Simulation summary

(110)-oriented AuRhMg2 surface (P4/mmm, #123), 13.7 Å film
functional: DFT-r2SCAN
surface formation energy: 1.3 J/m^2

(110)-oriented NbTi2CN2 surface (I4mm, #107), 4.3 Å film
functional: DFT-HSE06
remark: doubtful: it includes the strain energy of another functional's geometry
surface formation energy: 1.5 J/m^2

Sr5N2S2 (C2/m), (010) surface, 7.3 Å film
functional: DFT (LDA)
remark: doubtful: it includes the strain energy of another functional's geometry
surface formation energy: 0.8 J/m^2

(100)-oriented Al3Ni5 surface (Pbam, #55), 9.9 Å film
functional: DFT-r2SCAN
surface formation energy: 2.4 J/m^2